Calculated properties

According to r²SCAN, Sc3Co6ZnIn2 (C2/m) has a crystal density of 7.715 g/cm3, a mean NN distance of 2.594 Å, a unit-cell parameter a of 8.721 Å, a lattice parameter b of 5.949 Å, a lattice constant c of 6.728 Å and a cell angle beta (conventional cell) of 104.9 °.